Calculated properties

Compound	Space group	Case	Method	Remark	Result
quartz (silicon(IV) oxide)	P3_221, trigonal	nearest-neighbor Ge_{Si}–V_{O} pair, charge -1, spin 1/2, about C1 symmetry, nucleus: O with 2 Si at 1.60 to 1.65 Å, 3.67 Å from the atom with the most spin	r2SCAN on HSE06 geometries	a lower, rearranged state exists; in a test radical the isotropic part was over 25% off the all-electron value	isotropic hyperfine parameter a for ¹⁷O -37.6 MHz; ¹⁷O dipolar hyperfine coupling T (A∥ = a_iso + 2T) -3.83 MHz
monoclinic hafnium(IV) oxide	-	nearest-neighbor V_{Hf}–V_{O} pair, charge -1, spin 1/2, on the O site with 3 Hf at a mean 2.08 Å, about C1 symmetry, nucleus: O with 2 Hf at 2.12 to 2.19 Å, with the most spin	HSE06	this charge is never the stable one	isotropic hyperfine parameter a for ¹⁷O -44.9 MHz; ¹⁷O dipolar hyperfine coupling T (A∥ = a_iso + 2T) -129 MHz; ¹⁷O NQCC -15.2 MHz; η 0.10; integrated spin magnetization in the atom's Voronoi volume 0.886 electrons; s contribution to the site's PAW-sphere spin magnetisation 0.012 electrons
alpha-Al2O3	R-3c	interstitial Al, charge +2, spin 1/2, about C3 symmetry, nucleus: O with 4 Al at 1.85 to 1.97 Å, 4.34 Å from the atom with the most spin, mean of 3 alike	DD-PBE0 on HSE06 geometries	this charge is never the stable one	isotropic hyperfine parameter a for ¹⁷O -6.31 MHz; ¹⁷O dipolar hyperfine coupling T (A∥ = a_iso + 2T) -0.65 MHz; ¹⁷O NQCC 2.20 MHz; integrated spin magnetization in the atom's Voronoi volume 0.004 electrons